Computed values

Task: estimate the PET-OMat-S (machine-learned potential) result for CuBS2 (space group I-42d) (+1% uniaxial strain along [110]).
Answer: average volume per atom 14 Å3/atom